Simulation summary

Calculations on Ta3MoN2 (space group P3m1) with PET-OMat-S (machine-learned potential) yield an elastic constant C44 of 40.45 GPa, a Poisson's ratio (Hill average) of 0.380, a longitudinal speed of sound in a polycrystal of 4.929 km/s, a transverse speed of sound in a polycrystal of 2.169 km/s and an elastic Debye temperature of 307.9 K.

With GGA-PBEsol, we obtain for AlNiRhTi (space group F-43m) an elastic constant C44 of 100.5 GPa, a Drude plasma energy (mean over directions) of 3.823 eV, a resistivity times mean free path, ρλ (mean over directions) of 9.998 10⁻¹⁶ Ω m² and a Poisson's ratio (Hill average) of 0.396.

Calculations on HfPtZn4 (space group P6/mmm) with MACE-MPA-0 (machine-learned potential) yield an elastic constant C44 of 31.93 GPa, a Poisson's ratio (Hill average) of 0.336, a longitudinal speed of sound in a polycrystal of 4.075 km/s, a transverse speed of sound in a polycrystal of 2.024 km/s and an elastic Debye temperature of 271.0 K.

Calculations on Al₃Hf₂W (space group R-3m) with PET-OMAD-S (machine-learned potential) yield an elastic constant C44 of 95.29 GPa, a Poisson's ratio (Hill average) of 0.250, a longitudinal speed of sound in a polycrystal of 5.020 km/s, a transverse speed of sound in a polycrystal of 2.898 km/s and an elastic Debye temperature of 371.5 K.